PET-OMat-S (machine-learned potential) gives Pt7Ge in Fm-3m a lowest optical-branch frequency at the BZ center (negative for an imaginary mode) of -28.55 cm^-1. PET-OMat-S (machine-learned potential) gives the titanium tungsten platinum silicide TiWPt2Si4 in P2/m, #10 a lowest optical-branch frequency at the BZ center (negative for an imaginary mode) of 76.64 cm^-1.